Compound & Space group & Functional & Formation energy [eV/atom] \\
\hline
Th$_{4}$(B$_{12}$O$_{20}$)(PO$_{4}$)$_{4}$ & P-1, triclinic & r²SCAN & -2.85 \\
ReIrB$_{4}$ & Pmm2, orthorhombic & r2SCAN+rVV10 & -0.25 \\
PtPbBi & P2$_{1}$3, cubic & r2SCAN+rVV10 & -0.19 \\
LiNiSn$_{2}$ & P-3m1, trigonal & r²SCAN & -0.20 \\